Computed values

Within DFT (LDA), germanium at the silicon position in PdSiZr (Pnma) (sublattice concentration 1/8) (remark: doubtful: it includes the strain energy of another functional's geometry) is found to have a substitution energy of 0.30 eV.

Calcium at the magnesium position in CuMgZr₄ (P4/mmm) (sublattice concentration 1/4) was studied in hybrid DFT (HSE06), where its substitution energy equals 0.91 eV.

Within SOGGA11, lead at the indium position in Cu₅In (P6̄2m) (sublattice concentration 1/6) (remark: doubtful: it includes the strain energy of another functional's geometry) is found to have a substitution energy of 0.48 eV.

Within DFT (r2SCAN), nickel at the gold position in AuRh₃Y₂ (R3̄m) (sublattice concentration 1/4) is found to have a substitution energy of 0.17 eV.

Phosphorus at the bismuth position (site 2 of 2) in BaBiO₃ (R3) (sublattice concentration 1/8) was studied in DFT (LDA) (remark: doubtful: it includes the strain energy of another functional's geometry), where its substitution energy equals -3.44 eV.

Within DFT-PBEsol, zinc at the palladium position in HfPd (Cmcm) (sublattice concentration 1/12) is found to have a substitution energy of 1.24 eV.

Magnesium at the silver position in Ag₂CdS₂Se₂Si (C2) (sublattice concentration 1/8) was studied in DFT-PBEsol, where its substitution energy equals -1.08 eV.

Within AM05, titanium at the gallium position in Ga₂Te₃ (I4₁md) (sublattice concentration 1/12) (remark: doubtful: it includes the strain energy of another functional's geometry) is found to have a substitution energy of 0.14 eV.

Lu substituting for Y (6-fold site) in Y3RuO7 (C2221) (1 in 12) was studied in BEEF-vdW (remark: not the ground state; doubtful: it includes the strain energy of another functional's geometry), where its substitution energy equals 0.38 eV.

Within DFT (r2SCAN), copper at the nickel position in double perovskite NiO₆Sr₂W (I4/m) (sublattice concentration 1/4) (remark: doubtful) is found to have a substitution energy of 1.49 eV.

P substituting for Ge (site 7 of 9) in Sn4Ge9Si3 (P1) (1 in 18) was studied in PET-OMat-S (machine-learned potential), where its substitution energy equals 0.06 eV.

Within DFT (r2SCAN), arsenic at the sulfur position (next to 2 Al) in AcAlS₃ (C2/m) (sublattice concentration 1/18) is found to have a substitution energy of 2.95 eV.